cesium barium plutonium oxide (CsBa₂PuO₆) [#14]
functional: r2SCAN meta-GGA
magnetic moment: 0.1 μ_B/atom

YMn2GeC [Cmcm]
functional: r2SCAN meta-GGA
shear elastic modulus: 69.7 GPa
Young modulus: 169 GPa
lateral contraction ratio ν: 0.21
ρ: 6.26 g/cm^3
bulk modulus under hydrostatic loading: 96.3 GPa
A^U: 0.29

yttrium protactinium vanadium oxide (YPaV₂O₈) [#119]
functional: r2SCAN shifted to the HSE06 gap
calculated absorption onset relative to the band gap: 0.12 eV
direct absorption edge (α = 10 μm⁻¹): 1.84 eV
absorption coefficient at 589 nm from direct transitions: 9.5 per μm
theoretical maximum power conversion efficiency of a 0.5 μm thick solar cell from direct absorption: 27.9 %

barium palladium oxide (Ba₄Pd₂O) [#139]
functional: r2SCAN meta-GGA
reflectance trough wavelength: 440 nm
reflectivity at the dip wavelength: 35 %